Simulation summary

1. rhombohedral AgSn2(PO4)3 in R-3c, #167: r2SCAN (remark: has imaginary modes) ε_inf 2.81, index of refraction 1.68, n_max − n_min 0.017, below-gap reflectance 0.064, electronic polarizability 22.0 Å³ per formula unit, maximum polar-mode LO frequency ω_LO 1261 cm-1
2. tetragonal BeCdGe2As4 in I-4, #82, holes: r2SCAN+SOC (remark: The undoped crystal's own electrons and holes change the coefficient by 10 μV/K or more up to 10¹⁸ per cm³ at 600 K and up to 10¹⁹ at 900 K, and the second set's often at heavier doping and lower temperature too. Those values hang on the gap, and on giving electrons and holes the same relaxation time. r2SCAN usually makes a gap too narrow. HSE06 gives these bands a gap of 0.91 eV) Seebeck coefficient at 600 K and a carrier concentration of 1e+18 cm⁻³ 514 μV/K, Seebeck coefficient at 600 K and a carrier concentration of 1e+19 cm⁻³ 349 μV/K, Seebeck coefficient at 600 K and a carrier concentration of 1e+20 cm⁻³ 187 μV/K, Seebeck coefficient at 600 K and a carrier concentration of 1e+21 cm⁻³ 82 μV/K
3. SrSc2S4 in Pnma: r2SCAN+SOC intrinsic carrier density at 900 K 2.4e+15 per cm³
4. trigonal Rb2ZrF6 in P-3m1, #164, Rb 3d5/2 core-level photoemission: HSE06 BE relative to the VBM 103.90 eV
5. monoclinic Ba3TiMo2O9 in C2, #5: r2SCAN+U and PBEsol+U elastic stiffness constant C44 100 GPa, elastic stiffness constant C55 106 GPa, elastic stiffness constant C66 97.4 GPa, elastic stiffness constant C15 12.1 GPa, elastic stiffness constant C25 -3.5 GPa, elastic stiffness constant C35 4.4 GPa
6. La3Rh2In3 in C2/m: r2SCAN superconducting transition temperature for μ* = 0.10 0.87 K, superconducting transition temperature for μ* = 0.16 0.21 K
7. sylvanite AgAuTe4: r2SCAN+SOC (remark: The undoped crystal's own electrons and holes change the coefficient by 10 μV/K or more up to 10²⁰ per cm³ at 300 K, up to 10²⁰ at 600 K and up to 10²⁰ at 900 K, and the second set's often at heavier doping and lower temperature too. Those values, of which some even have their sign reversed, hang on the overlap, and on giving electrons and holes the same relaxation time. r2SCAN can close a real gap. HSE06 gives these bands a gap of 0.05 eV) 300 K undoped thermopower along the axis of third-highest σ 21 μV/K, 600 K undoped thermopower along the axis of third-highest σ 20 μV/K, 900 K undoped thermopower along the axis of third-highest σ 20 μV/K
8. ErV2Al20 in Fd-3m: r2SCAN one-dimensional rms displacement of Er atoms at 298 K 0.088 Å, one-dimensional rms displacement of V atoms at 298 K 0.061 Å, one-dimensional rms displacement of Al atoms at 298 K 0.089 Å